First-principles data

Crystal  Space group  Method  Real relative permittivity (n² − k²) at 633 nm  Imaginary relative permittivity (2nk) at 633 nm
tetragonal ScPd2Sb  I4/mmm  r²SCAN  0.95  25
Mg3Pt2AuGa3  P-62m  r²SCAN  -19  22
Pd6AuSb  P4/mmm  r²SCAN  -8.6  19
tetragonal ScRu2Al2  P4/mbm  r²SCAN  -2.4  23
YbPtSn  P-62m  r²SCAN  -0.84  18
cubic PaGe3  Pm-3m  r²SCAN  -0.27  22
SrMg4Cu  Pmma  r²SCAN  -17  18
tetragonal TbGa6  P4/nbm  r²SCAN  -0.45  37
rhombohedral CaZr4S8  R-3m  r²SCAN  6.2  0.23
Cu3Te2S2  C2/m  r²SCAN  -0.50  17
GdRh2  Fd-3m  r²SCAN  -16  28
MgAu5Ga  P4/mmm  r²SCAN  -20  11
cubic PtRh2S4  Fd-3m  r²SCAN  8.9  19
monoclinic Sr2AgAu6Al  C2/m  r²SCAN  -8.5  17
orthorhombic Zr3Al  Pmmn  r²SCAN  1.8  26
tetragonal Sr2PdPt3In4  P-4m2  r²SCAN  -9.3  13